{"formula": "TaWMo2", "sg": "P2/m", "case": "+2% biaxial strain in the (001) plane", "xc": "r²SCAN", "density of electronic states g(E) within roughly 0.2 eV on either side of the Fermi level [states/eV per atom]": 0.400, "average Fermi velocity [10⁵ m/s]": 7.315, "mean in-plane normal stress in the tension-positive convention [GPa]": 7.911}
{"formula": "TaNb3C4", "sg": "Imm2", "xc": "r²SCAN", "density of electronic states g(E) within roughly 0.2 eV on either side of the Fermi level [states/eV per atom]": 0.791}
{"formula": "eta2-AlCu", "sg": "C2/m", "case": "+2.4% biaxial strain in the (001) plane, other dimensions held", "xc": "LDA", "density of electronic states g(E) within roughly 0.2 eV on either side of the Fermi level [states/eV per atom]": 0.213, "energy difference ΔE with respect to the unstrained lattice [meV/atom]": 14.95, "mean in-plane normal stress in the tension-positive convention [GPa]": 7.141}
{"formula": "Li2AuSn", "sg": "F-43m", "case": "+2.4% biaxial strain in the (111) plane", "xc": "revTPSS", "density of electronic states g(E) within roughly 0.2 eV on either side of the Fermi level [states/eV per atom]": 0.260, "average Fermi velocity [10⁵ m/s]": 10.29}
{"formula": "B2 YAu", "sg": "Pm-3m", "xc": "r²SCAN", "density of electronic states g(E) within roughly 0.2 eV on either side of the Fermi level [states/eV per atom]": 0.529, "average Fermi velocity [10⁵ m/s]": 6.783}
{"formula": "ScMo2Cr", "sg": "P2/m", "xc": "rSCAN", "density of electronic states g(E) within roughly 0.2 eV on either side of the Fermi level [states/eV per atom]": 0.964, "average Fermi velocity [10⁵ m/s]": 3.739}
{"formula": "AlTaC2", "sg": "P4/mmm", "xc": "GGA-PBE", "density of electronic states g(E) within roughly 0.2 eV on either side of the Fermi level [states/eV per atom]": 0.230, "average Fermi velocity [10⁵ m/s]": 4.956}
{"formula": "PdNiGe", "sg": "P4/nmm", "case": "+3% biaxial strain in the (001) plane", "xc": "GGA-PBEsol", "density of electronic states g(E) within roughly 0.2 eV on either side of the Fermi level [states/eV per atom]": 0.184, "energy difference ΔE with respect to the unstrained lattice [meV/atom]": 18.25, "mean in-plane normal stress in the tension-positive convention [GPa]": 7.055}
{"formula": "CuSO4", "sg": "F-43m", "xc": "GGA-PBE", "density of electronic states g(E) within roughly 0.2 eV on either side of the Fermi level [states/eV per atom]": 0.971, "spin polarization near the Fermi level [%]": -98.44, "maximum local spin moment [μB]": 0.602, "lab value": "CuSO4 (Pnma): ordered moment 0.83 μB (for Cu, 4.2 K)"}
{"formula": "Ir2Ni2SiGe", "sg": "P3m1", "case": "at 2.5 GPa", "xc": "WC", "density of electronic states g(E) within roughly 0.2 eV on either side of the Fermi level [states/eV per atom]": 0.599}
{"formula": "Nb4Ga3Al", "sg": "Pmmm", "xc": "rev-vdW-DF2", "density of electronic states g(E) within roughly 0.2 eV on either side of the Fermi level [states/eV per atom]": 0.533}
{"formula": "Ir3Te5Se", "sg": "Cm", "case": "+1.6% biaxial strain in the (010) plane, other dimensions held", "xc": "LAK", "density of electronic states g(E) within roughly 0.2 eV on either side of the Fermi level [states/eV per atom]": 0.195, "energy difference ΔE with respect to the unstrained lattice [meV/atom]": 7.531, "mean in-plane normal stress in the tension-positive convention [GPa]": 3.003}